Computed values

| compound | symmetry | system | functional | remark | mean density of states in a window of roughly ±0.4 eV centred on E$_{F}$ [states/eV per atom] |
|---|---|---|---|---|---|
| tetragonal MoSn$_{2}$ | I4/mcm | neutral vacancy on the Mo sublattice, simulation box of 24 atoms | HSE | - | 0.443 |
| H2I3 | Fdd2 | S substituting for I (site 1 of 2), 1 in 18 | PBEsol+D3(BJ) | doubtful | 0.476 |
| 4Ha-tantalum diselenide | - | Ta-site Mg (site 3 of 3), 1-in-16 replacement | rev-vdW-DF2 | - | 0.626 |
| tetragonal Pt$_{8}$Cu | I4/mmm | - | r²SCAN | - | 1.226 |